Computed values

Sn2InPdBa (I4mm, #107) | DFT (LDA) | electronic density of states near the Fermi level (within about 0.2 eV) 0.380 states/eV per atom
Sc6Sb5Se (C2/m, #12), (010) slab, 18.3 Å thick | hybrid DFT (HSE06) | electronic density of states near the Fermi level (within about 0.2 eV) 0.266 states/eV per atom
AuIn6Bi2 (P2/m), (110) surface, 7.6 Å film | DFT (PBEsol) | electronic density of states near the Fermi level (within about 0.2 eV) 0.424 states/eV per atom
MoReSe4 (Pmmn), sheet, 2 layers | r2SCAN+D3(BJ) | electronic density of states near the Fermi level (within about 0.2 eV) 0.462 states/eV per atom
MgNiSi (P4/nmm), (100) surface, 7.7 Å film | DFT (r2SCAN) | electronic density of states near the Fermi level (within about 0.2 eV) 0.432 states/eV per atom
Sn2TaSe6 (C2/m, #12), atomically thin sheet, 2-layer slab | DFT (r2SCAN) | electronic density of states near the Fermi level (within about 0.2 eV) 0.186 states/eV per atom
BiAu (Fm-3m, #225), (110) slab, 14.4 Å thick | hybrid DFT (HSE06) | electronic density of states near the Fermi level (within about 0.2 eV) 0.417 states/eV per atom
Mn2B (Fddd, #70), (010) slab, 3.5 Å thick | r2SCAN+rVV10 | electronic density of states near the Fermi level (within about 0.2 eV) 0.556 states/eV per atom | spin polarization near EF 5.30 % | largest local spin magnetic moment μ_spin 3.360 Bohr magnetons
RuNi2Cu2 (R-3m), (11-20) surface, 6.4 Å film | rMS-RPBEl | electronic density of states near the Fermi level (within about 0.2 eV) 0.840 states/eV per atom | spin polarization near EF -21.03 % | largest local spin magnetic moment μ_spin 0.670 Bohr magnetons
NiAs-type PdTe, (11-20) slab, 8.3 Å thick | DFT (LDA) | electronic density of states near the Fermi level (within about 0.2 eV) 0.528 states/eV per atom
CoSrSi (P4/nmm, #129), (100) slab, 3.9 Å thick | HSEsol | electronic density of states near the Fermi level (within about 0.2 eV) 0.437 states/eV per atom
In2Rh3Mg (Cmmm, #65), (010) slab, 20.1 Å thick | v2-sregTM | electronic density of states near the Fermi level (within about 0.2 eV) 0.394 states/eV per atom
GaAg2AuLa4 (R-3m, #166), (10-10) slab, 4.6 Å thick | DFT (r2SCAN) (remark: doubtful) | electronic density of states near the Fermi level (within about 0.2 eV) 1.117 states/eV per atom
ZrSc2Mg2 (I4/mmm, #139), (001) slab, 11.0 Å thick | v2-sregTM | electronic density of states near the Fermi level (within about 0.2 eV) 1.050 states/eV per atom
V3Ir (Fm-3m), (110) surface, 10.5 Å film | r2SCAN+rVV10 | electronic density of states near the Fermi level (within about 0.2 eV) 0.878 states/eV per atom
Sn2Ti (Fddd, #70), (010) slab, 7.3 Å thick | hybrid DFT (HSE06) | electronic density of states near the Fermi level (within about 0.2 eV) 0.485 states/eV per atom
AgIn4 (I4/m), (001) surface, 4.9 Å film | r2SCAN+SOC (remark: doubtful) | electronic density of states near the Fermi level (within about 0.2 eV) 0.647 states/eV per atom
NiRuSi, thin (001)-oriented layer, ~10 Å thick, indexed on the ordered crystal's axes, outermost Ni replaced by Ir | DFT (LDA) | electronic density of states near the Fermi level (within about 0.2 eV) 0.918 states/eV per atom
TiNb2Mo6 (P-1), (010) surface, 13.3 Å film | DFT (PBEsol) | electronic density of states near the Fermi level (within about 0.2 eV) 0.813 states/eV per atom
V4AgTe8 (F-43m), (001) surface, 10.9 Å film | DFT (LDA) | electronic density of states near the Fermi level (within about 0.2 eV) 0.665 states/eV per atom | spin polarization near EF 50.97 % | largest local spin magnetic moment μ_spin 1.585 Bohr magnetons
Bi2SnHg (Fm-3m, #225), (110) slab, 10.8 Å thick | DFT (PBEsol) (remark: doubtful) | electronic density of states near the Fermi level (within about 0.2 eV) 0.528 states/eV per atom
Cu2V (I4/mmm, #139), (001) slab, 11.3 Å thick | AM05 | electronic density of states near the Fermi level (within about 0.2 eV) 1.057 states/eV per atom
CsCl-type TlLi, (110) slab, 21.7 Å thick | DFT (PBEsol) (remark: doubtful) | electronic density of states near the Fermi level (within about 0.2 eV) 0.319 states/eV per atom
AgAu2RhMg4 (R-3m, #166) | optPBE-vdW | electronic density of states near the Fermi level (within about 0.2 eV) 0.330 states/eV per atom